First-principles data

Nb2V2GaC3 (P63/mmc) / GGA-PBE / total magnetic moment per atom 0.00 μB per atom
orthorhombic AgRu (Cmmm), at 9 GPa / GGA-PBEsol / total magnetic moment per atom 0.18 μB per atom
rhombohedral NiCoO2 (R-3m) / WC / total magnetic moment per atom 0.25 μB per atom
tetragonal NiCoZrSi2 (I-4m2) / GGA-PBEsol (remark: doubtful) / total magnetic moment per atom 0.11 μB per atom
tetragonal Cr2Hg2OF6 (I4_1/amd) / PBE+U / total magnetic moment per atom 0.00 μB per atom
CrMnS2Br2, nanosheet / GGA-PBEsol / total magnetic moment per atom 1.15 μB per atom
rhombohedral vanadium(II) oxide (VO) (R-3m), uniaxially strained by -0.5% along [0001] / PBEsol+U / total magnetic moment per atom 0.00 μB per atom
bcc nickel / r²SCAN / total magnetic moment per atom 0.61 μB per atom; vs experiment: Ni (bcc, Im-3m): saturation moment per atom 0.52 μB (film under 3.5 nm thick on GaAs(001))
orthorhombic Al4AgNiCo2 (Pmmm) / GGA-PBEsol / total magnetic moment per atom 0.12 μB per atom
tetragonal Ir5CrMg2C2 (P4/mbm) / GGA-PBE / total magnetic moment per atom 0.00 μB per atom
tetragonal PtCoFeTi (P4mm) / r²SCAN (remark: doubtful) / total magnetic moment per atom 0.89 μB per atom
rhombohedral FeLa2LiO6 (R-3), -1.2% (0001) biaxial strain / r²SCAN / total magnetic moment per atom 0.30 μB per atom
orthorhombic Cr2Co2O7 (Fdd2) / r²SCAN / total magnetic moment per atom 0.00 μB per atom
CdNiCl4 (C2/m), +2.4% uniaxial strain along [010], other dimensions held / PBE0 / total magnetic moment per atom 0.33 μB per atom
hexagonal Ga2MnSiO6 (P-6m2) / GGA-PBEsol / total magnetic moment per atom 0.43 μB per atom
tetragonal CrCa2O4 (I4/mmm), -1.5% (001) biaxial strain / GGA-PBE / total magnetic moment per atom 0.27 μB per atom
tetragonal Mn7FeC2 (P4/mmm) / LDA (remark: doubtful) / total magnetic moment per atom 0.17 μB per atom
orthorhombic NbTa2MnO8 (Imm2) / GGA-PBEsol (remark: not the ground state) / total magnetic moment per atom 0.34 μB per atom
tetragonal Ga2Pd2Sm (I4/mmm), uniaxial [100] strain of -2.4%, laterally clamped / GGA-PBE / total magnetic moment per atom 1.20 μB per atom
orthorhombic FeRuBi2O6 (Pmm2), -0.5% (100) biaxial strain / rev-vdW-DF2 (remark: doubtful) / total magnetic moment per atom 0.33 μB per atom
CoIr3Ni2Si3 (P3m1) / r²SCAN / total magnetic moment per atom 0.25 μB per atom
orthorhombic Ni2PdCo (Pmm2), -1.2% (010) biaxial strain / GGA-PBE / total magnetic moment per atom 0.87 μB per atom
Li3Ni3TeO8 (R-3m) / r²SCAN / total magnetic moment per atom 0.33 μB per atom
PtNi (R-3m) / WC / total magnetic moment per atom 0.50 μB per atom; vs experiment: PtNi (disordered, Fm-3m): saturation moment per atom 0.25 μB (disordered, vibrating sample magnetometer)
cubic InNdLi2 (Fm-3m) / GGA-PBEsol (remark: not the ground state) / total magnetic moment per atom 0.86 μB per atom
monoclinic Mn5Li3Na4O12 (C2/m) / r²SCAN / total magnetic moment per atom 0.75 μB per atom
monoclinic Ni3CoB2 (C2) / GGA-PBE / total magnetic moment per atom 0.06 μB per atom
tetragonal TaCoNaO4 (P4_322) / r²SCAN / total magnetic moment per atom 0.00 μB per atom
TiTaO4 (Pmn21) / LDA / total magnetic moment per atom 0.04 μB per atom
cubic perovskite rubidium manganese trifluoride, -1.5% (001) biaxial strain / GGA-PBEsol / total magnetic moment per atom 0.00 μB per atom
hexagonal Co2Ru4WMo (P-6m2), +1% (0001) biaxial strain / revPBE / total magnetic moment per atom 0.41 μB per atom
MnZnO3 (R32), +1.5% biaxial strain in the (0001) plane / GGA-PBEsol / total magnetic moment per atom 0.00 μB per atom